At the GGA-PBEsol level, In2GaSb3 (P3m1) (+2% biaxial strain in the (0001) plane) shows a lattice parameter a of 4.607 Å, a c of 10.95 Å, a density of 5.484 g cm⁻³, an average nearest-neighbor distance of 2.757 Å, a shortest Sb–neighbor distance in the first coordination shell of 2.658 Å and a longest Sb–X distance (X = first-shell neighbor) of 2.828 Å.